Computed values

Compound	Case	Functional	Remark	Result
an isolated pair of neutral Xe and Pt atoms	lowest electronic state found, relative to the separate atoms	scalar-relativistic ωB97M-V	not checked against measurements	pair interaction energy at an interatomic distance of 0.9 Å 546.2 eV; pair interaction energy at an interatomic distance of 1 Å 345.8 eV; pair interaction energy at an interatomic distance of 1.1 Å 219.6 eV
the gas-phase dissociative ionization e⁻ + Ca(O2CH)2 → Ca(O2CH)⁺ + O2CH + 2 e⁻	-	CCSD(T)//ωB97X-D3(BJ)	not checked against measurements	thermochemical threshold at 0 K 11.44 eV
Si-Si bond cleavage by aqueous HF2⁻ at SiH2-SiH2 in the SiH2(SiH2)4 ring cluster model of amorphous silicon	with 3 extra explicit water molecules and 1 M etchant, via an associative route	ωB97M-V/SMD//B3LYP-D4	this method missed its lab check; the change with temperature is unreliable; rough, as its top isn't a saddle	ΔG‡(80 °C, largest rise from reactants or any earlier minimum) 88.2 kJ mol⁻¹; log10 of the per-bond transition state theory rate in s⁻¹ at 80 °C in 1 M etchant -0.2
the reaction CCHC(O)CHC* → CCHCO* + CHC* on Ru(0001)	-	rev-vdW-DF2	not checked against measurements	reaction energy with each species adsorbed separately 0.15 eV